Calculated properties

r2SCAN gives Mn2N (Cmcm) a worst-axis ρ_0λ of 146 ×10⁻¹⁶ Ω m².
r2SCAN+rVV10 predicts that Sr3N (P63/mcm) has a worst-axis ρ_0λ of 45.1 ×10⁻¹⁶ Ω m².
r2SCAN+rVV10 predicts that rhombohedral P1 Y2 (R-3m, No. 166) has a worst-axis ρ_0λ of 107 ×10⁻¹⁶ Ω m².
r2SCAN predicts that monoclinic ordered Ba0.5Sr1.5Ag (C2/m, No. 12) has a worst-axis ρ_0λ of 43.3 ×10⁻¹⁶ Ω m² and a spin polarisation of the current of 15 %.